DFT results

rhombohedral Na₄SrAs₂ (#166) / HSE06 / calculated band gap: 1.09 eV
tetragonal Mg₆ZnO₇ (#139) / PET-OMAD-S (machine-learned potential) (remark: without LO-TO splitting) / highest zone-center phonon frequency: 646 cm⁻¹
beta-BaZrP₂O₈ / r2SCAN / lowest optical phonon at the zone centre (negative if imaginary): -60.47 cm⁻¹
tetragonal NaGaO₂ (#122) / r2SCAN / static dielectric constant: 7.1
cubic Hf₄N (#221) / PBEsol / electron-phonon coupling constant λ: 0.449 / electrons' mean free path at 300 K: 4.316 nm
MgCdZnO3 (P-3m1), -1% uniaxial strain along [0001] / r2SCAN / lowest optical phonon at the zone centre (negative if imaginary): 61.73 cm⁻¹ / mean electronic relative permittivity: 4.424 / long-wavelength refractive index (mean over directions): 2.103
orthorhombic W₂TiMoSe₈ (#25), sheared by +1.5% between the [010] and [100] axes / HSE06 / calculated band gap: 0.00 eV
W2MoS6 (Cm) / PET-OMat-S+D3(BJ) (machine-learned potential) / volume: 17.6 Å³ per atom
monoclinic BaZn₂Pb₃S₆ (#12) / r2SCAN / formation energy: -0.88 eV per atom
Re3MoSe2Te6 (P3m1) / r2SCAN+rVV10 / volume: 24.5 Å³ per atom
TiNbB2 (Pm) / r2SCAN / density of states within about 0.4 eV of the Fermi level: 0.372 states/eV per atom / highest zone-centre vibration of the computed cell: 700.7 cm⁻¹ / energy of mixing from NbB and TiB in the Cmcm structure: -9.962 meV/atom
rhombohedral AgNa₂BiBr₆ (#146), keeping the KNa₂BiBr₆ lattice / PBEsol (remark: without LO-TO splitting) / highest zone-center phonon frequency: 143 cm⁻¹
orthorhombic YZn₂Al (#38) / r2SCAN / calculated band gap: 0.00 eV
tetragonal Ta₃B₂ (#127) / PBEsol / density of states within about 0.2 eV of the Fermi level: 0.276 states/eV per atom / shear modulus (Hill average): 197.3 GPa / Young's modulus (Hill average): 478.8 GPa / elastic constant C11: 564.1 GPa / elastic constant C12: 121.3 GPa / elastic constant C13: 160.8 GPa
trigonal MnCdZnO₃ (#164) / HSE06 (remark: not the ground state; doubtful) / calculated band gap: 0.79 eV
tetragonal BaCrNiAs₂ (#119), at p = 4 GPa / PBEsol / net magnetic moment: 0.37 μB per atom